Computed values

hexagonal LaMg4Cu (space group P-62m)
functional: revTPSS
magnetic moment: 0.0 μB per atom

tetragonal Hg4TeSe2S (space group I-42m)
functional: r2SCAN
formation energy: -0.2 eV per atom

(112) tetragonal Pd3Al2 surface (space group I4/mmm)
functional: r2SCAN
work function: 4.6 eV

orthorhombic BaLu2Te4 (space group Pnma)
functional: r2SCAN+rVV10
magnetic moment: 0.0 μB per atom

monoclinic SbS (space group P2_1/c)
functional: vdW-DF-cx
calculated band gap: 0.0 eV

orthorhombic GaVO4 (space group Cmcm), temperature: 300
functional: Boltzmann equation in r2SCAN+U
mean lattice thermal conductivity at 300 K by the Boltzmann equation in r2SCAN+U: 12.79 W/(m K)
lattice thermal conductivity in r2SCAN+U at 300 K in the worst direction: 10.9 W/(m K)
ratio of the best direction's lattice thermal conductivity to the worst's at 300 K by the Boltzmann equation in r2SCAN+U: 1.41
mean width of the phonons, as a share of their frequency, at 300 K by the Boltzmann equation in r2SCAN+U: 1.66 %
share of the lattice thermal conductivity that is tunnelling between modes at 300 K by the Boltzmann equation in r2SCAN+U: 2.75 %

orthorhombic LuNbN2 (space group Pnma)
functional: r2SCAN
formation energy: -1.6 eV per atom

tetragonal Dy3MgMn4Si4 (space group P4mm)
functional: r2SCAN
shear modulus: 53 GPa
Young's modulus: 131 GPa